According to r2SCAN, a two-dimensional crystal of Hf3S5Se has an ionization energy of 6.58 eV. According to HSE06@PBE, a two-dimensional crystal of Sn2S3Se (remark: doubtful) has an ionization energy of 6.72 eV. At the HSE06 level, a two-dimensional crystal of H2MnO2 (under an in-plane biaxial strain of +1%) shows an ionization energy of 3.30 eV. According to PBEsol, a two-dimensional crystal of HfTiS6 (under an in-plane biaxial strain of +2%) (remark: doubtful) has an ionization energy of 5.84 eV. According to HSE06@PBE, a sheet of WMoSe4 (+3% biaxial strain in its plane) has an ionization energy of 5.47 eV. According to LAK, a two-dimensional crystal of vanadium(III) bromide (under an in-plane biaxial strain of +1%) has an ionization energy of 6.29 eV. According to PBE, a two-dimensional crystal of tin disulfide has an ionization energy of 6.81 eV. According to r2SCAN, a sheet of GaAlTe2 (+0.8% biaxial strain in its plane) (remark: doubtful) has an ionization energy of 5.73 eV. At the LAK level, a sheet of AsSbSTe2 (remark: doubtful) shows an ionization energy of 5.85 eV. At the HSEsol level, a two-dimensional crystal of boron nitride (under an in-plane biaxial strain of +0.75%) shows an ionization energy of 6.72 eV. At the HSE06@PBE level, a two-dimensional crystal of Bi3SbS3Te3 (under an in-plane biaxial strain of -2%) (remark: doubtful) shows an ionization energy of 5.84 eV. According to r2SCAN, a two-dimensional crystal of CuTe2Cl (under an in-plane biaxial strain of +3.6%) has an ionization energy of 5.39 eV. At the r2SCAN level, a two-dimensional crystal of HfSTe (under an in-plane biaxial strain of +1%) (remark: doubtful) shows an ionization energy of 4.93 eV. According to PBEsol, a two-dimensional crystal of WMoO6 (uniaxial Δa/a0 = -2.4%, with a the shortest lattice vector) (remark: doubtful) has an ionization energy of 8.23 eV. At the PBE+D3 level, a sheet of SrPbPCl (remark: doubtful) shows an ionization energy of 5.91 eV. According to PBE+rVV10L, a two-dimensional crystal of Y2Te2S has an ionization energy of 5.70 eV. According to PBE, a two-dimensional crystal of antimony telluride (uniaxial Δa/a0 = +0.8%, with a the shortest lattice vector) has an ionization energy of 5.03 eV. At the PBE level, a two-dimensional crystal of MoSSe (remark: doubtful) shows an ionization energy of 5.25 eV. At the PW91 level, a sheet of In4Se3S (+0.8% biaxial strain in its plane) (remark: doubtful) shows an ionization energy of 6.00 eV. According to rev-vdW-DF2, a two-dimensional crystal of GeSb2S4 (under an in-plane biaxial strain of +0.5%) (remark: doubtful) has an ionization energy of 6.21 eV. At the PBEsol level, a two-dimensional crystal of InGaS2 (using the InGaSe2 cell parameters) (remark: doubtful) shows an ionization energy of 6.20 eV. At the r2SCAN level, a two-dimensional crystal of indium monotelluride shows an ionization energy of 5.65 eV. At the HSE06 level, a two-dimensional crystal of Sb2Se2Te (under an in-plane biaxial strain of +1.5%) (remark: doubtful) shows an ionization energy of 5.99 eV. According to WC, a two-dimensional crystal of InSb3S6 (remark: doubtful) has an ionization energy of 5.60 eV. At the HSE06@PBE level, a two-dimensional crystal of indium(I) iodide shows an ionization energy of 5.31 eV. According to RPBE, a two-dimensional crystal of Ba3ICl5 (remark: doubtful) has an ionization energy of 6.84 eV. At the PBE level, a sheet of GeSb2Te4 (+1% biaxial strain in its plane) (remark: doubtful) shows an ionization energy of 4.64 eV. At the SCAN level, a sheet of MoTe2 shows an ionization energy of 4.99 eV. At the r2SCAN level, a two-dimensional crystal of GeSc2Se4 (remark: doubtful) shows an ionization energy of 5.23 eV. At the PBEsol level, a sheet of Pd2TeSeS2 (remark: doubtful) shows an ionization energy of 5.29 eV. At the r2SCAN level, a two-dimensional crystal of gallium(II) sulfide shows an ionization energy of 6.41 eV. According to HSE06, a sheet of CdZnI4 has an ionization energy of 6.94 eV.